r²SCAN molecular dynamics gives one impact of a neutral 15 eV Ar atom on GaN(0001) covered with ¾ Cl per top-layer Ga (0° incidence, aimed 0.1 Å from the midpoint of the widest opening between the uppermost atoms, line of flight 0.89 Å from a Ga atom lying 0.1 Å beneath the top and 0.96 Å from a N atom lying 0.7 Å beneath the top, T_slab = 0 K, depths below the topmost host atom (negative above)) (remark: one trajectory, not a mean) a distance from the projectile to its nearest atom (at 1.3 fs) of 3.69 Å, a distance from the projectile to its nearest atom (at 8.9 fs) of 3.19 Å, a distance from the projectile to its nearest atom (at 16.6 fs) of 2.75 Å, a distance from the projectile to its nearest atom (at 24.7 fs) of 2.44 Å, a distance from the projectile to its nearest atom (at 33.5 fs) of 2.35 Å and a distance from the projectile to its nearest atom (at 43.6 fs) of 2.00 Å.

PBEsol on HSE06 geometries predicts that an N vacancy (charge +3; 0.6 Å into the GaN from the interface; nearest its centre are O at 0.3 Å, Ga at 2.0 Å and Ga at 2.0 Å) in a stack of SiO2 on (1-100) GaN (remark: atoms' shifts narrowly missed their lab check; one small model of the interface; includes a wider rearrangement of the stack; atoms move off their sites) has an initial-state Ga 2p binding-energy shift caused by the defect (one atom 3.1 Å from the defect's centre) of 1.44 eV, an initial-state N 1s binding-energy shift caused by the defect (mean over 2 atoms 3.1 Å from the defect's centre, the lower in value of 2 sorts there) of 1.14 eV, an initial-state N 1s binding-energy shift caused by the defect (one atom 3.1 Å from the defect's centre, the higher in value of 2 sorts there) of 1.35 eV, an initial-state N 1s binding-energy shift caused by the defect (one atom 3.2 Å from the defect's centre) of 0.93 eV, an initial-state O 1s binding-energy shift caused by the defect (one atom 3.2 Å from the defect's centre) of 2.61 eV and an initial-state N 1s binding-energy shift caused by the defect (one atom 3.3 Å from the defect's centre, the 3rd highest in value of 3 sorts there) of 0.87 eV.

ωB97X-D3(BJ) gives the transition state of the gas-phase protolysis AlCl3 + HBr → AlBrCl2 + HCl (singlet path) a H-Cl distance (forming bond) of 1.61 Å and a H-Cl Mayer bond order (forming bond) of 0.40.

r2SCAN gives a Zn atom (bonded to 4 O; to 5 O without the defect; 2.24 Å from the defect) at an O vacancy (charge +2; the missing O was bonded to 1 In, 1 Ga and 1 Zn; nearest metals Zn at 2.2 Å, In at 2.4 Å, Ga at 2.7 Å, Ga at 3.2 Å and Ga at 3.8 Å) in amorphous 1:4:1 indium-gallium-zinc oxide (remark: such values missed their lab check; a learned potential made the glass) a quadrupole coupling C_Q of ⁶⁷Zn of -10.7 MHz and a field-gradient asymmetry η of 0.86.

DD-PBE0 on HSE06 geometries gives Cl on O's site next to Hf on Zr's site in monoclinic ZrO2 [P21/c] (charge 0, spin 1/2, on the O site with 3 Zr at a mean 2.09 Å, about C1 symmetry, nucleus: Zr with 7 O at 2.03 to 2.32 Å, 4.02 Å from the atom with the most spin) (remark: hardly checked against measurements for such a metal; the orbital term is left out, and may be large; the isotropic part lacks core polarization) an axial ⁹¹Zr hyperfine coupling b (A∥ = a + 2b) of 0.85 MHz.

RPBE//r²SCAN+rVV10 predicts that the etch step HBr(g) → Br (on 1 Ti) + H (on 1 O), with the surface's Ti-F formed (HBr splitting its H-Br bond, starting over Ti and O) on fluorinated anatase TiO2(001), with 4.7 terminal F per nm² (1.28 nm² cell) (remark: not checked against measurements; a higher saddle may lie on the way; the saddle covers only a later part of the step; the saddle covers only part of the step) has a reverse barrier of 0.58 eV.

PBEsol ΔSCF on r²SCAN+rVV10 geometries gives a surface O atom (bonded to Si, and to Ta of the adsorbate; 0.1 Å above the adsorbate-free surface's top heavy atom) beside the adsorbed product of the step O-Ta(NMe2)4* + O3 → O-Ta(NMe2)3(NMeCH2-OOOH)* (earlier: Ta(NMe2)5 binds at O-H and loses NMe2 as HNMe2) on α-cristobalite SiO2(101) with 4.9 single silanols per nm² (coverage 0.61 per nm²) (remark: its lab check passed, but had no case like this; the product may have lower forms) a core-level O 1s binding energy (from the vacuum level of the adsorbate-free surface, calibrated to one measured line) of 536.28 eV and a core-level O 1s binding-energy shift (relative to the substrate's own line) of -1.67 eV.

r²SCAN ΔSCF gives the Sb_Ge–F_i complex in diamond-cubic Ge [No. 227] (at the measured lattice, charge 0, atom: Ge with 3 Ge at 2.43 to 2.46 Å, 1 Sb at 2.62 Å and 1 F at 2.92 Å, 2.6 Å from the defect) (remark: such values missed their lab check; one k-point can split like atoms by about 0.3 eV) a core-level Ge 2p binding-energy shift (relative to the perfect crystal) of 0.09 eV, an initial-state part of the Ge 2p shift (relative to the perfect crystal) of 0.11 eV and a final-state (screening) part of the Ge 2p shift (relative to the perfect crystal) of -0.02 eV.